DFT results

[HSE06 on r2SCAN geometries] low-density amorphous InGaZnO₄ (5.24 g/cm³), Ga atom (bonded to 4 O at 1.81 to 1.90 Å), non-defective cell, melt-quench realization 6 (remark: such values missed their lab check; a learned potential made the glass): ⁷¹Ga quadrupolar coupling constant C_Q = -16.1 MHz
[DD-r2SCAN + one-dimensional multiphonon theory with HSE06 coupling] 4H-silicon carbide, silicon interstitial, overall spin moment 1 μB when the defect charge is -1, 0 μB when it is -2 (remark: one charge is never the lowest (negative U); the carrier changes its orbital on the way; such values missed their lab check badly, and real capture can be far faster): σn(T = 300 K) for direct multiphonon capture of an electron at a defect of charge -1 = 8.2e-17 cm²
[B2GP-PLYP-D3(BJ)//ωB97X-D3(BJ)] gas-phase dissociative ionization e⁻ + TaF5(thf) → TaF5⁺ + THF + 2 e⁻, thf: tetrahydrofuran (remark: not checked against measurements): thermochemical reaction threshold ΔE(0 K) = 14.78 eV
[PBE0-D3(BJ)/SMD//B3LYP-D4] reaction in water in which HO₂⁻ oxidizes the Si-H bond of Si(GeH₃)₃-H (a molecular model of SiGe), 3 additional explicit water molecules, 1 M etchant, stepwise oxidation (remark: this method missed its lab check; the change with temperature is unreliable): common logarithm of the transition-state theory (TST) rate per bond per second in 1 molar etchant at 80 °C = -0.3
[DFT (PBEsol)] orthorhombic Pca2_1 HfO₂ doped with Si on 3.12% of the cation sites, with uncompensated vacancies on 1.56% of the O sites, zero external stress, single Hf₃₁SiO₆₃ SQS cell, concerted ferroelectric switching via tetragonal geometry (remark: not checked against measurements): polarization reversal barrier = 54.7 meV per formula unit, total energy change on polarization reversal with the dopant configuration frozen = 12.9 meV per formula unit, ½ΔP on switching, c-axis component = 50.9 μC cm⁻²
[G0W0@r2SCAN + r2SCAN relaxation energies] tetragonal lead titanate (P4mm), arsenic-on-oxygen substitution, site 1b, first coordination shell 1 × Ti, average site–Ti distance 1.76 Å (remark: a charge may not be stable; the host's gap is unsure; not converged with the cell's size; not checked against measurements): (-1/0) thermodynamic transition level above the valence band edge = 1.65 eV
[DFT-LDA] Hf₀.₅Zr₀.₅O₂:Lu (Pca2₁, 6.25% cation-site substitution, 1.56% of O sites vacant for charge balance), (111) thin film under +2% epitaxial strain, equal biaxial, one Hf₁₅Zr₁₅Lu₂O₆₃ SQS supercell, single-domain, Cartesian 1 along the longest lattice vector of the polar cell, 3 along +P with fluorite as the zero of polarization (remark: not checked against measurements): piezoelectric modulus d33,f of a laterally clamped film along the surface normal = 1.02 pm/V
[r2SCAN+rVV10//rev-vdW-DF2] the reaction N2H4* + I* → NH2NH* + HI* on Mo(111) (remark: the same calculation in rev-vdW-DF2 missed its lab check): activation energy relative to the separately adsorbed reactants = 2.59 eV